First-principles data

DFT-r2SCAN predicts that ScHfZrAl (Pmmm) has an interband part of Im ε(ω) at a photon energy of 3 eV of 11 and an interband part of Im ε(ω) at a photon energy of 5 eV of 5.6.